{"formula": "baddeleyite-type hafnium oxide", "case": "Lu_Hf–W_Hf", "xc": "hybrid DFT (HSE06)", "binding energy (positive if they attract) (Fermi level at the host's own trapped hole's level) [eV]": 0.07, "binding energy (positive if they attract) (Fermi level at mid-gap) [eV]": 0.53, "binding energy (positive if they attract) (between neutral defects) [eV]": 3.31}